Computed values

cubic Ti4N (Pm-3m, #221) | PET-OMat-S (machine-learned potential) | shear modulus (Hill average) 80.71 GPa | Young's modulus (Hill average) 205.8 GPa | elastic constant C11 250.7 GPa | elastic constant C12 103.1 GPa | elastic constant C44 85.70 GPa | Poisson's ratio (Hill average) 0.275